Calculated properties

Sc4GeN3 [P63/mmc] by r2SCAN, with independent particles → imaginary part of the film's refractive index at 365 nm 1.50, n (film, λ = 365 nm) 2.27